Calculated properties

crystal & system & theory & remark & result \\
\hline
slab of Si(110) whose top-layer atoms are each capped with one H & etch step (*Si)(*SiH)2SiH + MeOH(g) → (*Si)(*SiH)2Si(OCH3) + H2(g) (MeOH replacing H), computational cell spanning 1.25 nm² in the surface plane & HSE06-D3(BJ)//r2SCAN+rVV10 & not checked against measurements & adsorption energy E$_{ads}$ before reaction (negative = exothermic) -0.21 eV; ΣE(isolated products) − ΣE(isolated reactants) -0.58 eV; ΔE (separated reactants → adsorbed products) -0.63 eV; desorption energy of the gas-phase product 0.06 eV \\
hydroxylated monoclinic ZrO2(-111), with 4.5 bridging OH per nm² & reaction OH* + EtSH → SEt* + H2O (surface group's replacement), 1.33 nm² cell & HSE06-D3(BJ)//r2SCAN+rVV10 & not checked against measurements & E$_{ads}$ before reaction (negative = bound) -1.04 eV \\